Simulation summary

* TiSiN (space group I-4m2): DFT-PBEsol lowest zone-centre optic mode frequency (negative when imaginary) -342.6 cm⁻¹
* Cs2AgPCl6 (space group Fm-3m): DFT-r2SCAN ρ_calc 3.754 g cm⁻³, mean NN distance 2.706 Å, unit-cell edge length a 10.30 Å, average distance from the P site to its 6 nearest neighbors 2.437 Å
* Ge2O (space group P-3m1): DFT-PBEsol ρ_calc 6.338 g cm⁻³, mean NN distance 2.290 Å, unit-cell edge length a 2.906 Å, lattice constant c 5.778 Å, average distance from the Ge site to its 3 nearest neighbors 2.290 Å
* LaCu2 (space group P6/mmm): DFT-r2SCAN electrical resistivity at 300 K 19.4 micro-ohm cm